Computed values

crystal	space group	system	functional	remark	result
H_i in low-density a-InGaZnO4 (ρ = 4.75 g/cm³)	-	mean over sites	HISS	a learned potential made the glass; only 16 of 32 sites gave a value; leaves out levels buried in the valence band, so may be too shallow	filled Kohn-Sham level of H relative to the conduction band minimum, charge -1 -2.92 eV
Mg substituting for Ru in amorphous Ru37Ta37N26	-	mean over sites	r²SCAN	not checked against measurements; a learned potential made the glass; only 2 sites gave a value	substitution energy with bulk Mg and bulk Ru as reference states 0.52 eV
the gas-phase dissociation Si(SiH3)F → SiF + SiH3	-	-	ωB97M-V//ωB97X-D3(BJ)	not checked against measurements	energy required to break the bond at T = 0 K 2.45 eV
amorphous mixed oxide of indium, gallium and zinc in the atomic proportions 1:3:2	-	Zn atom (bonded to 4 O; 3.07 Å from the defect) at interstitial H (charge -1; as H on metal; nearest metals Zn at 1.7 Å, Zn at 1.7 Å, Zn at 2.4 Å, Zn at 3.1 Å and In at 3.1 Å)	r²SCAN	such values missed their lab check; a learned potential made the glass; usually not the lowest form at this charge	QCC C_Q for Zn-67 20.2 MHz; η (EFG) 0.66
amorphous HfO2 with 6.7 OH per nm²	-	reaction O-[C4H12NSi]* + MoCl5 → O-MoCl4* + [C4H12NSi]Cl at a full inhibitor layer of bis(dimethylamino)dimethylsilane (bound by SiMe2(NMe2)2 + H* → SiC4H12N* + C2H7N; 1.7 per nm²), 1.19 nm² cell, gas at 10 Pa	transition-state theory on rev-vdW-DF2//r2SCAN+rVV10	not checked against measurements; an unconfirmed saddle; one patch of a glass that a learned potential made; other bonds change too; with estimated vibrations	lg(r_net / s⁻¹) per site, competing pathways excluded, T = 250 °C -2.4; lg(r_net / s⁻¹) per site, competing pathways excluded, T = 400 °C -2.2; lg(r_net / s⁻¹) per site, competing pathways excluded, T = 550 °C -2.1
GaAs	F-43m	Bi on As's site at the extrinsic stacking fault on (111), charge 0	r2SCAN (VASP)	not checked against measurements	E_seg at the site nearest the fault plane, negative for binding -0.004 eV; minimum segregation energy among sites near the fault, negative if attractive -0.030 eV
bare Ru(0001)	-	full inhibitor layer of pyridine (bound by pyridine → pyridine*), 1.57 nm² cell, 2.5 molecules per nm²	r2SCAN+rVV10	-	electronic work function (eWF) 3.74 eV
gaseous FeCl3⁺	-	quintet, cation of: iron trichloride	ωB97M-V//ωB97X-D3(BJ)	a ground state's spin is unsure; spin-contaminated	E_elec(S=3) − E_elec(S=2) 0.02 eV